PW6B95-D3(BJ)//ωB97X-D3(BJ) gives an intermediate species in the vapor-phase ligand exchange of CoCl2 with Zn(C2H5)2 producing Co(C2H5)Cl and Zn(C2H5)Cl (quartet, with both the old and the new bonds) (remark: not checked against measurements) an enthalpy relative to the separated reactants at 298 K of -91.0 kJ/mol. HSE06 on r²SCAN geometries gives an O atom (bonded to 2 In and 2 Zn; 3.20 Å from the defect) at an O vacancy (charge 0; the missing O was bonded to 1 In and 3 Zn; nearest metals In at 1.4 Å, Zn at 1.9 Å, Zn at 2.0 Å, Zn at 2.2 Å and Zn at 3.2 Å) in amorphous In-Ga-Zn oxide (In:Ga:Zn = 2:1:3) (remark: such values missed their lab check; a learned potential made the glass) an oxygen-17 quadrupolar coupling C_Q of 2.38 MHz. r²SCAN+rVV10 gives CO on α-cristobalite SiO2 (101) with 4.9 Si-H groups per square nanometre (non-dissociative adsorption, θ = 0.61 nm⁻²) (remark: not checked against measurements) an adsorption energy (negative if bound) of -0.14 eV. PBEsol (partly with r²SCAN force constants) + T-matrix and Boltzmann transport predicts that nickel substituting for gallium (NiGa) in corundum-type gallium sesquioxide (defect conc. 1E20/cm3, q = -1, 2 unpaired e⁻, excl. free-carrier scattering) (remark: the same calculation in r2SCAN missed its lab check on dopants that give free carriers; leaves out scattering by the defect's spin or reorientation) has an average mass-only phonon-defect scattering rate at 1.5 THz of 0.0071 ns⁻¹, an average mass-only phonon-defect scattering rate at 2 THz of 0.025 ns⁻¹, an average mass-only phonon-defect scattering rate at 3 THz of 0.18 ns⁻¹, an average mass-only phonon-defect scattering rate at 4 THz of 1.3 ns⁻¹, an average mass-only phonon-defect scattering rate at 6 THz of 2.8 ns⁻¹ and an average mass-only phonon-defect scattering rate at 8 THz of 3.8 ns⁻¹. DD-PBE0 on HSE06 geometries gives platinum substituting for gallium (PtGa) in zinc-blende gallium monoarsenide (F-43m) (charge +1, spin 1, about Cs symmetry, nucleus: As with 1 Pt at 2.43 Å and 3 Ga at 2.46 to 2.50 Å, 2.43 Å from the atom with the most spin, mean of 2 alike) (remark: the ground state is unsure; sensitive to the k-mesh; the isotropic part lacks core polarization) a Fermi contact hyperfine constant of ⁷⁵As of 39.6 MHz and a ⁷⁵As anisotropic hyperfine constant b (A∥ = a + 2b) of 25.0 MHz. rev-vdW-DF2 gives the reaction Ti(CH3)2Cp2* → Ti(CH3)Cp2* + CH3* on Si/Ti-terminated C54-TiSi2(131) (axes a < b < c) (remark: this method missed its lab check; the barrier may be too low, as DFT didn't follow the whole path) an activation energy from the adsorbed reactant of 0.45 eV and an E_a,app (from the gas-phase reactant) of -1.42 eV. LAK ΔSCF on r²SCAN geometries gives an O atom (neighbours Zn at 1.99 Å (which has 3 O), Zn at 2.01 Å (4 O), In at 2.14 Å (5 O), In at 2.19 Å (6 O); 3.48 Å from the defect) at an O vacancy (charge +2; the missing O was bonded to 2 In and 1 Zn; nearest metals In at 2.1 Å, Zn at 2.2 Å, In at 2.3 Å, Zn at 2.6 Å and Zn at 3.2 Å) in amorphous In-Zn oxide (In:Zn = 1:2) (remark: not checked against measurements; a learned potential made the glass; without the cell's charged background, about 0.2 eV higher per unit of positive charge) a ΔBE(O 1s) relative to the O mean in the defect-free film of 0.38 eV. r²SCAN ΔSCF on r²SCAN+rVV10 geometries predicts that a C atom (bonded to 3 H and C; one of 2 alike) of intact adsorbed acetylacetone (enol) on non-crystalline HfO2 carrying 6.7 OH per nm² of surface (at a coverage of 0.84/nm²) (remark: not checked against measurements; one small patch, and a learned potential made the glass) has a ΔBE(C 1s) relative to the C bonded to 3 H and C in gaseous acacH, average of 2 such atoms of -1.09 eV, an initial-state part of the C 1s shift (relative to C bonded to 3 H and C in gaseous Hacac, a mean over 2 such atoms) of 0.13 eV and a final-state (screening) part of the C 1s shift (relative to C bonded to 3 H and C in gaseous Hacac, a mean over 2 such atoms) of -1.22 eV. HISS gives the aluminum-vacancy pair (AlGa–VGa) in hexagonal gallium mononitride (N↑ − N↓ equivalent to 2 μB at q = +1 and 3 μB at q = 0, higher-lying local minimum at q = +1) (remark: may be a broken-symmetry spin state; the spin is unsure; the carrier's state changes on the way, so the curve is extrapolated; the carrier changes its orbital on the way; from an extrapolated curve; such barriers missed their lab check, and real ones can be far lower) a classical electron trapping barrier from configuration-coordinate potential energy curves, defect charge +1 before capture of 1.97 eV. PBEsol gives IrAl (CsCl prototype), Σ5 (310)[001] symmetric tilt GB, Co on Al site (Γ = 1/0.85 atoms/nm²) (remark: not checked against measurements) a free-surface minus interface segregation energy per solute atom (Rice-Wang, negative = embrittling), with the most stable site on either fracture surface of 0.80 eV. HISS gives an O dangling bond (backed by one Ge) with Cl in place of the O near the interface of GeO2 on Ge(001) (5.0 Å into the a-GeO2 from interface 2) (remark: one site in one model; not checked against measurements) a passivation reaction energy (negative if exothermic) exchanging atoms with Cl2 molecules and O2 molecules at a Fermi level at mid-gap of Ge of -1.33 eV. r²SCAN predicts that technetium substituting for germanium (TcGe) in rutile germanium(IV) oxide (P4_2/mnm) (charge-state-specific ground-state geometry) (remark: the supercell may bias an open shell's anisotropy; not checked against measurements) has a lowest principal elastic dipole moment at charge +1 and E_F = E_v (positive sign: defect expands the lattice) of 5.0 eV, a middle principal elastic dipole moment at charge +1, Fermi level at VBM (sign convention: positive expands the crystal) of 7.6 eV and a largest principal value of the elastic dipole tensor in charge state +1 with the Fermi level at the VBM (positive for lattice expansion) of 11.6 eV.